Simulation summary

formula & space group & theory & volume [Å³/atom] \\
\hline
Zn6AsP2Br3 & P2, no. 3 & GGA-PBEsol & 21 \\